Computed values

compound, system, functional, remark, out-of-plane strain εzz in the middle of the film (vs. bulk at the same in-plane lattice constants) [%]
wurtzite-structured Zn0.67Mg0.33O(0001) thin film with zirconium (0001) top and bottom electrodes shorted together, "8 cation layers thick, ordered alloy with zigzag minority-cation chains, hcp Zr strained to match the film, single domain", r²SCAN+rVV10, not checked against measurements; an interface reacted, 0.4
a shorted capacitor of wurtzite GaN (0001) between Nb(110) electrodes, "8 cation planes thick, bcc Nb strained to fit the film, single domain", r²SCAN+rVV10, not checked against measurements; an electrode reconstructed; an interface reacted, 0.0
"capacitor at V = 0 (film: wurtzite Zn0.67Mg0.33O (0001), both electrodes: HfN (111) with Hf termination)", "8-cation-layer film, minority cations ordered in zigzag chains, rocksalt HfN electrodes strained to the film lattice, monodomain", r²SCAN+rVV10, not checked against measurements; an interface reacted, -0.5